Ru2CoPt4Ti in P4/mmm / PET-OMat-S (machine-learned potential) (remark: not the ground state) / lowest zone-center optical phonon frequency (negative if imaginary): 84.38 cm-1
B4N2PSb in Cm, -1% biaxial strain in the (100) plane / rev-vdW-DF2 / near-Fermi-level density of states (DOS, window half-width ≈ 0.2 eV): 0.121 states/eV per atom / direction-averaged in-plane stress σip (positive for tension): -3.784 GPa